hybrid DFT (HSE06) run on discandium trisulfide (space group C2/c, monoclinic) finished: calculated E_gap = 1.94 eV [experiment: Sc2S3 (Fddd): band gap = 2.78 eV]
hybrid DFT (HSE06) run on Cs4PaU3S12 (space group Im-3m, cubic) finished: calculated E_gap = 1.60 eV
DFT (r2SCAN) run on BaCa3Ge2 (space group Pmc21) finished: calculated E_gap = 0.52 eV
hybrid DFT (HSE06) run on SnV4S8 (space group F-43m) finished: calculated E_gap = 1.20 eV
DFT (r2SCAN) run on Sc5ZrIn4 (space group Pmmm, orthorhombic) finished: calculated E_gap = 0.00 eV
DFT (r2SCAN) run on Sr2Ag6ZnIn (space group C2/m, monoclinic) finished: calculated E_gap = 0.00 eV
DFT (r2SCAN) run on KInS2 (space group R-3m, rhombohedral) finished: calculated E_gap = 2.51 eV
hybrid DFT (HSE06) run on Na4LiPu3O12 (space group Im-3m, cubic) finished: calculated E_gap = 2.27 eV